Computed values

| crystal | symmetry | functional | DOS within ~0.2 eV of EF [states/eV per atom] |
|---|---|---|---|
| selenium | Pbam, #55 | LAK | 0.465 |